Compound	Space group	System	Functional	Lattice parameter along the a axis [Å]	c-axis lattice parameter [Å]	Mass per unit volume [g/cm^3]	Average nearest-neighbor distance ⟨d_NN⟩ [Å]	Minimum first-shell coordination distance d_min of Mo [Å]	Longest Mo bond length in the first coordination shell [Å]
WMo2N3	P-6m2	+1% biaxial strain in the (11-20) plane	DFT-r2SCAN	2.865	17.32	11.37	2.177	2.173	2.219